DFT results

[LAK ΔSCF on r2SCAN geometries] amorphous multicomponent oxide with In, Ga and Zn cations in a mole ratio of 5:1:3, In atom (neighbours O at 2.14, 2.21, 2.21, 2.22, 2.22 and 2.46 Å; nearest metal Zn at 3.05 Å), melt-quench model no. 5, without defects (remark: not checked against measurements; a learned potential made the glass): ΔBE(In 3d) relative to the In mean in the defect-free film = 0.16 eV